[PBE0-D3(BJ)/SMD//B3LYP-D4] aqueous Si-O scission with HF₂⁻ as the etching species (Si(OSiH₃)₃-OH cluster for SiO₂), 3 further explicit waters, etchant at 1 mol/L, associative path (remark: this method missed its lab check): Gibbs energy of the product complex relative to the separated reactants (25 °C) = 9.8 kJ/mol
[ωB97M-V//ωB97X-D3(BJ)] an intermediate of the gas-phase ligand exchange In(CH3)3 + BH3 → InH(CH3)2 + BH2CH3, singlet, with both the old and the new bonds (remark: not checked against measurements): enthalpy at 298 K relative to the separated reactants = -115.9 kJ/mol
[DFT-r2SCAN] tantalum carbide (TaC) (Fm-3m), Li diffusing by the vacancy mechanism, on Ta's site, paired with a vacancy of Ta: Bader charge of Li (at the transition state) = 0.86 e, magnetic moment of Li (at the transition state) = 0.0 μB, relaxation volume (at the transition state) = 2.4 Å³, shortest Li-C distance (at the transition state) = 2.02 Å, shortest Li-Ta distance (at the transition state) = 2.54 Å
[rev-vdW-DF2] RhH(PF₃) on Rh(111) (remark: a ligand is bound by another atom than usual): net Bader charge on the adsorbate = 0.05 e, work function change on adsorption (one adsorbate per 1.01 nm²) = -0.30 eV, highest harmonic wavenumber of the adsorbate = 1496 cm-1
[one-shot HSE06 on r2SCAN+rVV10 orbitals and geometries] unsupported ultrathin film of alpha-phase Al₂O₃ (corundum, R-3c) consisting of 6 cation layers parallel to (11-20), indexed on a 4.8 × 4.8 × 13.0 Å cell, with 1 H2O taken up on each face per 36 Å² cell (remark: not checked against measurements; sensitive to the arrangement of H): change in ionisation energy from the bare film (from the bulk band edge, mean of both faces) = -1.82 eV
[LC-ωPBE-D3(BJ)/SMD//B3LYP-D4] aqueous oxidation of the Si-Ge bond of SiH2(GeH3)-GeH3 (a cluster model of SiGe) by peracetic acid with HF, 3 further explicit waters, etchant at 1 mol/L, its parts already together, one-step oxidation (remark: this method missed its lab check): Gibbs energy of the reactant complex relative to the separated reactants (25 °C) = 17.5 kJ/mol, Gibbs energy of the transition state relative to the separated reactants (Si-O forms, Ge-O forms, Si-Ge breaks, O-O breaks and 2 H transfers, 25 °C) = 136.2 kJ/mol, Gibbs energy of the product complex relative to the separated reactants (25 °C) = -406.0 kJ/mol
[DFT-r2SCAN] zinc-blende SiGe (F-43m), H–O defect pair (Hᵢ–Oᵢ), an ordered alloy, charge -1, Cs symmetry, local vibrational mode: the 2nd highest of 8, shared by the defect's O and H: share of the mode's kinetic energy (on the defect's H) = 0.64, share of the mode's kinetic energy (on the defect's O) = 0.29, share of the mode's kinetic energy (on a Si 1.60 Å from the defect's H) = 0.06, angle of the motion from a ⟨100⟩ direction (for the defect's H) = 26 degrees
[DFT-HSE06] hexagonal lanthana, N–H defect pair (N_O–Hᵢ), in its lowest form at each charge (remark: not checked against measurements): change in formation energy at a hydrostatic volume change of -1.5% (charge 0) = 63 meV, change in formation energy at a hydrostatic volume change of +1.5% (charge 0) = -62 meV, change in formation energy at -2% biaxial strain in the (001) plane (charge 0) = 129 meV, change in formation energy at +2% biaxial strain in the (001) plane (charge 0) = -130 meV, change in formation energy at -1% strain under uniaxial stress along [100] (charge 0) = 10 meV, change in formation energy at +1% strain under uniaxial stress along [100] (charge 0) = -12 meV